Calculated properties

compound; space group; system; theory; remark; result
4H-SiC; P63mc; Si on C's site next to interstitial O, on the hexagonal site of C, net spin 1 μB at charge -1 and 0 μB at charge -2; HISS; "one charge is never the lowest (negative U); such barriers missed their lab check, and real ones can be far lower"; "classical thermal barrier for electron capture from the 1D configuration-coordinate model, starting charge state -1 0.01 eV; E_b (Marcus), electron capture, q = -1 0.01 eV; non-radiative hole-capture barrier by Marcus theory, starting from charge state -2 0.87 eV"
hydroxylated anatase TiO2(001) surface (4.7 terminal OH/nm²); -; "surface O atom (bonded to Ti, and to Si of the adsorbate; accepting an H bond from O; 0.1 Å above the adsorbate-free surface's top heavy atom) beside the adsorbed product of the step O-H* + SiH(NMe2)3 → O-SiH(NMe2)2* + HNMe2, coverage 0.78 per nm²"; HSE06 ΔSCF on r2SCAN+rVV10 geometries; "its lab check passed, but had no case like this; the real surface's full reconstruction is left out; the product may have lower forms"; "O 1s core ionization energy (relative to the vacuum level of the surface with no adsorbate, calibrated using one experimental peak) 536.64 eV; O 1s binding energy shift relative to the substrate peak 0.89 eV"
diamond cubic Si; Fd-3m; Ga on Si's site next to interstitial Mn, net spin 5 μB at charge +1 and 4 μB at charge 0; DD-r2SCAN; -; "configuration coordinate displacement ΔQ for the +1/0 transition 1.06 amu^½ Å; largest single-atom relaxation between charge states +1 and 0 0.07 Å"
a-InZnO (In:Zn = 1:1); -; "O atom (bonded to 2 In and 2 Zn; 3.40 Å from the defect) at interstitial H (charge -1; as a hydroxyl; nearest metals In at 2.2 Å, Zn at 2.3 Å, Zn at 2.3 Å, Zn at 2.5 Å and Zn at 2.8 Å)"; HSE06 on r2SCAN geometries; "such values missed their lab check; a learned potential made the glass; it may ionize in a larger cell; metals trap two of the electrons, and in HSE06 such forms are almost never as stable as charge +1"; ¹⁷O quadrupole coupling constant (C_Q) 4.60 MHz